Computed values

Crystal, Symmetry, Method, Remark, Result
orthorhombic PtRh3, #65, optPBE-vdW, without LO-TO splitting, highest optical phonon frequency at Γ 225 1/cm
ZrNbB4, Immm, PBEsol, -, K0 275 GPa